Calculated properties

We ran DD-RSH-CAM on iron at an interstitial site in rutile MgF$_2$ and found that its nearest-neighbor Fe-F distance (charge state +3) is 1.86 Å and its nearest-neighbor Fe-F distance (charge state +1) is 2.01 Å.